DFT results

amorphous indium gallium oxide with an atomic In:Ga ratio of 1:5, In atom (with a share of the trapped electrons; neighbours O at 2.09, 2.18, 2.23 and 2.42 Å; nearest metal Ga at 2.58 Å; 3.24 Å from the defect) at an O vacancy holding one H (charge -1; as H on metal; the missing O was bonded to 3 Ga; nearest metals Ga at 1.7 Å, Ga at 1.8 Å, Ga at 2.2 Å, In at 3.2 Å and Ga at 3.4 Å); LAK on r2SCAN geometries (remark: such values missed their lab check, which had only other elements; a learned potential made the glass; metals trap two of the electrons, and in HSE06 such forms are almost never as stable as charge +1); ¹¹⁵In quadrupole coupling C_Q (eQV_zz/h): -331 MHz; electric field gradient asymmetry parameter: 0.67